First-principles data

Q: What does r²SCAN give for neutral Si on the Cu site (Si_Cu) in cubic CuBaSi in P213 (24-atom supercell)?
A: The density of electronic states g(E) within roughly 0.4 eV on either side of the Fermi level is 0.512 states/eV per atom.

Q: What does LDA give for a neutral Y vacancy (V_Y) in tetragonal Al4Pd3Y2Mg in P-4m2 (relative to the pure elements, supercell of 40 atoms) (remark: doubtful: it includes the strain energy of another functional's geometry)?
A: The formation enthalpy is 3.8 eV.

Task: estimate the r2SCAN+SOC result for the (010) orthorhombic RuHfSi surface in Pnma (6.1-Å-thick slab).
Answer: E_vac − EF 4.5 eV

Q: What does r2SCAN+D3(BJ) give for a neutral Br vacancy (V_Br) (2-fold site) in monoclinic TeBr4 in C2/c (30-atom cell, Te-rich growth conditions)?
A: The formation enthalpy is 1.0 eV.